Calculated properties

Compound, Symmetry, System, Theory, Remark, Result
gas-phase reaction Nb(N(CH3)2)5 → Nb(N(CH3)2)4 + N(CH3)2, -, -, rev-vdW-DF2//PBE0-D3(BJ), not checked against measurements, reaction enthalpy at 298 K 236.8 kJ/mol
SiHN(CH3)2* → N(CH3)2* + SiH* on Ni-terminated δ-Ni2Si(100) (lattice parameters b < a < c), -, -, r²SCAN+rVV10//rev-vdW-DF2, not checked against measurements, reaction energy (each species adsorbed separately) 0.31 eV
intermetallic Al3Sc, Pm-3m, "Co substituting for Al at the (111) superlattice intrinsic stacking fault (SISF), R = 1/3[-1-12]", PBEsol on r²SCAN geometries, not checked against measurements; this method finds another magnetic state, "segregation energy (on the site nearest the fault plane, negative if bound) -0.292 eV"
Rh(acac)(cod) adsorbed on Rh(111), -, "acac: acetylacetonate, cod: 1,5-cyclooctadiene", optB88-vdW//rev-vdW-DF2, the same calculation in rev-vdW-DF2 missed its lab check, "adsorption energy (negative if bound) -2.74 eV; formation energy (against Rh(s), CH4(g), H2O(g) and H2(g)) 10.59 eV"
adlayer of MoCp on Mo/Si-terminated tetragonal MoSi2(110), -, simulation cell of 1.61 nm² in the surface plane, rev-vdW-DF2, not checked against measurements; lies above a mixture of thinner and denser layers in rev-vdW-DF2, "mean formation energy per adsorbate (1.2 per nm², against Mo(s), CH4(g) and H2(g)) 4.74 eV; mean formation energy per adsorbate (3.1 per nm², against Mo(s), CH4(g) and H2(g)) 4.94 eV"
decomposition of adsorbed CH2C(CH2)N to adsorbed CH2CN and CH2 over Ni/Si-terminated NiSi(111) with 13.0 preadsorbed silicon atoms per square nanometer, -, simulation cell of 1.16 nm² in the surface plane, harmonic transition-state theory on optB88-vdW//rev-vdW-DF2, the same calculation in rev-vdW-DF2 missed its lab check on clean surfaces' barriers; the surface itself rearranges, "log10 of the forward rate constant in s⁻¹ (200 °C) -11.9; log10 of the forward rate constant in s⁻¹ (300 °C) -7.5; log10 of the forward rate constant in s⁻¹ (400 °C) -4.4; log10 of the backward rate constant in s⁻¹ (300 °C, per site at unit coverages) -7.2"
one B-for-Si substitution 1.5 Å deep in CoSi2(111) with Si termination, -, -, RPBE on rescaled rev-vdW-DF2 geometries, "the same calculation in rev-vdW-DF2 missed its lab check on pure metals; the thin clean slab is slightly more stable with its upper planes slid; reference state: a whole plane shifted sideways, so it may depend on the slab's size", "segregation energy (from the like site 6.1 Å deep, negative if this site is favored) -0.05 eV"
H interstitial near the m-HfO2(001)/a-SiO2 interface, -, "2.3 Å from interface 2 on the monoclinic HfO2 side, bound to 1 O in charge state +1 and 2 Hf in charge state -1", DFT (r2SCAN), one site in one model; its depth differs with its charge; the same calculation in HSE06 missed its lab check, transition level above valence band of monoclinic HfO2 (+1/-1) 3.49 eV
V_O in a-In-Zn-O (In:Zn = 2:1), -, "sample #5, 168 atoms", HSE06 + transition-state theory with r²SCAN prefactors, a learned potential made the glass; not checked against measurements; corrected for the glass's own relaxation, "log10 of the defect's diffusivity in cm²/s (charge +2, at 100 °C) -14.7; log10 of the defect's diffusivity in cm²/s (charge +2, at 200 °C) -11.6; log10 of the defect's diffusivity in cm²/s (charge +2, at 300 °C) -9.6; log10 of the defect's diffusivity in cm²/s (charge +2, at 400 °C) -8.3"
β-Si3N4(0001) with 6.0 NH2 and 6.0 NH per nm², -, "band of the rock of CH3 bonded to C (the 2nd highest in wavenumber of 3 such; 2 modes per cell) at the reacting site after the step N-H* + Hf(NEtMe)4 → N-Hf(NEtMe)3* + HNEtMe, 1.5 nm² cell", DFT (PBEsol), "not checked against measurements; the product may have lower forms; rough, from few k-points", "infrared intensity (per cell, summed over both in-plane directions) 61 km/mol"
amorphous InGaZnO4, -, "Ga atom (bonded to 5 O; 3.35 Å from the defect) at an O vacancy (charge +2; the missing O was bonded to 2 In and 2 Zn; nearest metals Zn at 2.1 Å, In at 2.3 Å, In at 2.4 Å, Zn at 2.6 Å and Ga at 3.2 Å)", HSE06 on r²SCAN geometries, such values missed their lab check; a learned potential made the glass, quadrupole coupling C_Q of ⁷¹Ga -15.8 MHz
free-standing (112) slab of tetragonal (P42/nmc) Hf0.5Zr0.5O2 with 8 cation layers, -, "hkl for a 3.6 × 3.6 × 5.2 Å cell, Hf/Zr planes alternating, +3 O (peroxide) per face per 37 Å²", LDA on r²SCAN+rVV10 geometries, not checked against measurements; it may have no barrier to the lower form; only metastable, "surface energy (mean of both faces, relative to the crystal and free O2 at 0 K) 1.8 J/m2; energy relative to the bulk monoclinic (P21/c) phase and free O2 at 0 K 589.5 meV per cation; magnitude of the difference between its faces' vacuum levels 0.23 eV"
AlClF2 on the Al/Rh-terminated (110) surface of RhAl, -, -, rev-vdW-DF2, "some starts fell apart, so it may be short-lived", shortest bond from adsorbate Al to surface Rh 2.45 Å; shortest bond from adsorbate Al to surface Al 2.83 Å; shortest bond from adsorbate Cl to surface Rh 2.58 Å; shortest bond from adsorbate F to surface Al 1.89 Å; Al-Cl bond length within the adsorbate 2.27 Å; longest Al-F bond length within the adsorbate 1.83 Å
"dehydrated amorphous SiO2 with strained, exposed Si sites and 1.4 free OH/nm²", -, "N atom (in C9H17N2Zr; bonded to 2 C and Zr; N-C 1.44 to 1.45 Å, N-Zr 2.05 Å) of reacted ZrCp(NMe2)3 (split into C9H17N2Zr (on O) and C2H6N (on Si)), coverage = 0.69/nm2", r²SCAN ΔSCF on r²SCAN+rVV10 geometries, "not checked against measurements; one small patch, and a learned potential made the glass; the surface is metastable, as it has a lower form; other products may be lower", core-level N 1s binding-energy shift (relative to N bonded to 2 C and Zr in gaseous ZrCp(NMe2)3) 0.31 eV; initial-state part of the N 1s shift (relative to N bonded to 2 C and Zr in gaseous ZrCp(NMe2)3) 0.86 eV; final-state (screening) part of the N 1s shift (relative to N bonded to 2 C and Zr in gaseous ZrCp(NMe2)3) -0.55 eV
(0001) twin interface in WC-type TaN, -, -, PBEsol + Landauer transport, "the same calculation in r2SCAN missed its lab check on pure metals' clean boundaries; sensitive to the cell, as the crystal has few channels", specific resistance 77.9 fΩ m²; mean electron reflection probability 71.1 %; Landauer conductance per area 0.009126 ×10¹⁵ S/m²
intermetallic PtAl2, Fm-3m, "off-stoichiometric, +0.2 at.% Pt", PBEsol + transition-state theory with r²SCAN vibrations, the same calculation in r2SCAN missed its lab check on diffusion in compounds; a lower path may exist, Arrhenius activation energy at 300 °C of the net-transport (not tracer) diffusivity of Al 1.82 eV; log10 of the net-transport (not tracer) diffusivity of Al in cm²/s at 100 °C -25.2; log10 of the net-transport (not tracer) diffusivity of Al in cm²/s at 300 °C -16.6; log10 of the net-transport (not tracer) diffusivity of Al in cm²/s at 400 °C -14.3
V_O with 2 added H near the a-SiO2/a-InGaZnO4 interface, -, "d_int = 6.4 Å (in a-InGaZnO4, from interface #1)", hybrid DFT (HSE06), one site in one model; a nearby site is lower; a lower state of another sort isn't counted; a lower structure may be missing; the passivant doesn't stay bonded at the defect; includes a wider rearrangement of the stack; an unsure charge correction; its depth differs with its charge; not checked against measurements, passivation reaction energy (negative if exothermic) exchanging atoms with H2 molecules (Fermi level at mid-gap of amorphous InGaZnO4) -4.14 eV
H-passivated Si0.5Ge0.5(100)-2×1 (one H on every dimer atom) after an uptake of 3.3 HF/nm², -, "recoil ejection of SiF3 from the surface, COM kick to SiF3 along the outward normal, E_recoil = 4.517 eV, 1 Si-Ge bond to slab, group's Si at depth 1.40 Å from topmost atom, A_cell = 1.22 nm², T = 0 K, one run", r²SCAN molecular dynamics, -, largest displacement in the slab (as the SiF3 comes clear) 0.82 Å
the reaction 3 Ir(CH2CHCH2)(CO)3(g) + 5/3 Si3H8(g) → Ir3Si5(s) + 3 CH3CHCH2(g) + 9 CO(g) + 31/6 H2(g), -, -, ωB97M(2) with measured sublimation enthalpies and rev-vdW-DF2's formation energy of the solid, the same calculation in ωB97M-V missed its lab check, reaction enthalpy at 298 K -2.13 eV
isolated neutral Al–Mo diatomic system, -, "zero of energy at infinitely separated atoms, lowest electronic state obtained", scalar-relativistic ωB97M-V, not checked against measurements, interaction energy (0.2 Å apart) 10088.1 eV; interaction energy (0.25 Å apart) 6192.5 eV; interaction energy (0.3 Å apart) 4037.4 eV; interaction energy (0.35 Å apart) 2782.4 eV; interaction energy (0.4 Å apart) 2003.3 eV; interaction energy (0.45 Å apart) 1467.2 eV
amorphous In-Ga oxide (In:Ga = 3:1), -, "In atom (neighbours O at 2.09, 2.13, 2.17, 2.17 and 2.22 Å; nearest metal In at 3.23 Å; 2.77 Å from the defect) at an O vacancy (charge +2; the missing O was bonded to 3 In; nearest metals In at 2.3 Å, In at 2.4 Å, In at 2.5 Å, In at 2.8 Å and Ga at 3.7 Å)", r²SCAN ΔSCF, "not checked against measurements; a learned potential made the glass; without the cell's charged background, about 0.2 eV higher per unit of positive charge", core-level In 3d binding-energy shift (relative to its element's mean in the defect-free film) 0.43 eV
diamond cubic Si, Fd-3m, "substitutional B dopant (BSi), defect charge -1, concentration 1e20 cm⁻³, carrier-phonon scattering not included", r²SCAN + T-matrix and Boltzmann transport, this method missed its lab check on dopants that give free carriers, mean phonon-defect scattering rate (1 THz) 0.014 ns⁻¹; mean phonon-defect scattering rate (1.5 THz) 0.078 ns⁻¹; mean phonon-defect scattering rate (2 THz) 0.28 ns⁻¹; mean phonon-defect scattering rate (3 THz) 2.3 ns⁻¹; mean phonon-defect scattering rate (4 THz) 18 ns⁻¹; mean phonon-defect scattering rate (6 THz) 75 ns⁻¹
pseudomorphic Pt on Au(110), -, -, RPBE, "the same calculation in r2SCAN+rVV10 missed its lab check on wetting; two layers have merged into one denser, buckled layer", energy per atom to add monolayer 3 from the unstrained bulk metal 0.17 eV
"amorphous HfO2 with 6.7 OH per nm², carrying the product of O-H* + RuO4 → O-RuO3(OH)*", -, "H2 adsorbed, lateral cell area: 1.19 nm²", rev-vdW-DF2//r²SCAN+rVV10, not checked against measurements; one patch of a glass that a learned potential made, molecular adsorption energy (negative if bound) -0.11 eV